Calculated properties

compound; symmetry; theory; remark; ΔE_f [eV per atom]; observed
Zn4S3Te; Cm; PET-MAD-S 1.6 (machine-learned potential); -; -0.85; -
In4Al2P3As3; #8; PET-OMat-S (machine-learned potential); -; -0.32; -
Mn5Fe5B4Si2; #8; PBEsol; -; -0.45; -
CsInNb2O7; #123; PBE; doubtful: it includes the strain energy of another functional's geometry; -2.08; -
Pb3SnSe4; #123; PET-OMAD-S (machine-learned potential); -; -0.51; -
Ca2Zn3O5; R3m; PBEsol+D3(BJ); doubtful: it includes the strain energy of another functional's geometry; -1.97; -
Bi2InGaO6; #164; PBEsol; -; -1.13; -
NiP2F12; #122; PBE+U; -; -2.75; -
defect chalcopyrite cadmium indium selenide; -; LDA; doubtful: it includes the strain energy of another functional's geometry; -0.50; -
ordered Bi2Se1.5Te1.5; #8; LDA; -; -0.18; -
BaSrTiO4; #107; r2SCAN; -; -3.31; BaSrTiO4 (phase not stated): formation enthalpy = -2276.1 kJ/mol
Ga5AlSb6; #21; PBE; -; -0.16; -
ordered SnS0.5Se0.5; #166; PBEsol; -; -0.45; -
GaAlAsSb; #156; r2SCAN; doubtful: it includes the strain energy of another functional's geometry; -0.31; -
Ta2VN3; #174; PW91; -; -1.11; -
BaGa2SnO6; #155; r2SCAN+rVV10; doubtful: it includes the strain energy of another functional's geometry; -2.08; -
AuFeSe2; #38; SevenNet-0 (machine-learned potential); -; 0.09; -
Hf3Pt2Si3; #63; r2SCAN; doubtful: it includes the strain energy of another functional's geometry; -1.06; -
ordered Ba0.5Sr0.5Al4; #65; r2SCAN; doubtful: it includes the strain energy of another functional's geometry; -0.27; -
Ca2LaRuO6; #148; MACE-MPA-0 (machine-learned potential); not the ground state; -2.52; -
Mn4CrGaO7; #194; PBE+U; -; -2.04; -
ZrTiV4Si12; #3; vdW-DF-cx; doubtful: it includes the strain energy of another functional's geometry; -0.53; -
Cr2Mn2C; #123; vdW-DF; -; 0.12; -
PZT 50/50 (Pb2ZrTiO6); #38; PBEsol; -; -2.45; -